DFT results

an O vacancy with added NH near the interface of SiO2 on the polar faces of 4H-SiC, 0.9 Å into the amorphous SiO2 from interface 1, the Si face, (0001), of 4H-SiC against SiO2 by HISS (remark: one site in one model; not checked against measurements) -> passivation reaction energy (negative if exothermic) exchanging atoms with N2 molecules and H2 molecules (Fermi level at mid-gap of 4H-SiC) -2.99 eV, passivation reaction energy (negative if exothermic) from NH3, releasing H2 (Fermi level at mid-gap of 4H-SiC) -1.76 eV
NH-decorated O vacancy near the interface of amorphous Al2O3 on a MoS2 monolayer, 1.5 Å from interface 1 on the amorphous Al2O3 side by r²SCAN+rVV10 (remark: one site in one model; includes a wider rearrangement of the stack; a lower structure may be missing; not checked against measurements) -> passivation reaction energy (negative if exothermic) exchanging atoms with N2 molecules and H2 molecules (Fermi level at mid-gap of monolayer MoS2) -0.37 eV, passivation reaction energy (negative if exothermic) from NH3, releasing H2 (Fermi level at mid-gap of monolayer MoS2) 0.62 eV
an O vacancy with added NH near the interface of amorphous SiO2 on amorphous InGaZnO4, 0.3 Å into the amorphous SiO2 from interface 1 by hybrid DFT (HSE06) (remark: one site in one model; a nearby site is lower; a lower state of another sort isn't counted; the passivant doesn't stay bonded at the defect; includes a wider rearrangement of the stack; not checked against measurements) -> passivation reaction energy, atom exchange with N2 and H2 molecules, negative for an exothermic reaction, with the Fermi level at mid-gap of amorphous InGaZnO4 -0.57 eV, energy change on passivating with NH3 and liberating H2 (negative if exothermic), E_F at mid-gap of amorphous InGaZnO4 0.55 eV
V_O–NH complex near the o-Hf0.5Zr0.5O2(100)/a-Al2O3 interface, 0.7 Å from interface 1 on the amorphous Al2O3 side by HISS (remark: one site in one model; a lower structure may be missing; not checked against measurements) -> passivation reaction energy (negative if exothermic) exchanging atoms with N2 molecules and H2 molecules (Fermi level at mid-gap of orthorhombic Hf0.5Zr0.5O2) 1.06 eV, passivation reaction energy (negative if exothermic) from NH3, releasing H2 (Fermi level at mid-gap of orthorhombic Hf0.5Zr0.5O2) 2.28 eV
a Si dangling bond (backed by three C) with added NH2 near the interface of Al2O3 on 4H-SiC(0001), 0.9 Å into the 4H-SiC from interface 1, the Si face, (0001), of 4H-SiC against Al2O3 by hybrid DFT (HSE06) (remark: one site in one model; the site was built around H, so may be tight; a lower structure may be missing; the passivant also bonds to other atoms; its depth differs with its charge; not checked against measurements) -> passivation reaction energy (negative if exothermic) exchanging atoms with N2 molecules and H2 molecules (Fermi level at mid-gap of 4H-SiC) -2.17 eV, passivation energy E_pass (NH3 in, 1/2 H2 out, negative = exothermic) at midgap Fermi level of 4H-SiC -1.06 eV
As dangling bond (backed by two Ga and one As) with added NH2 near the interface of Al2O3 on As-terminated GaAs(001), site in GaAs, distance to interface 2 = 1.2 Å, lower (001) face with As termination, next to Al2O3 by hybrid DFT (HSE06) (remark: one site in one model; the site was built around H, so may be tight; a lower structure may be missing; the passivant also bonds to other atoms; not checked against measurements) -> ΔE_rxn for passivation against N2 and H2 molecules at a mid-gap E_F of GaAs (negative exothermic) -0.31 eV, NH3-based passivation reaction energy with 1/2 H2 by-product (negative if exothermic), Fermi energy at mid-gap of GaAs 0.80 eV